Crystal, Symmetry, Case, Functional, Result
CrSc2C2, C2/m, "Cr-site Co, substitution level 1/6", r²SCAN-L, "near-Fermi-level density of states (DOS, window half-width ≈ 0.4 eV) 0.600 states/eV per atom"
Y3PO3, P-1, -, TASK, computed maximum bandgap in the neighbourhood of the Fermi energy 2.368 eV; computed energy separation between the highest filled and lowest empty states 2.368 eV
La6CoZn2, P-62m, -, DFT-r2SCAN, cell parameter a 8.788 Å; length of lattice vector c 3.814 Å
Au7Ca, Fm-3m, "neutral Au self-interstitial, simulation box of 32 atoms", MS1, "near-Fermi-level density of states (DOS, window half-width ≈ 0.4 eV) 0.292 states/eV per atom"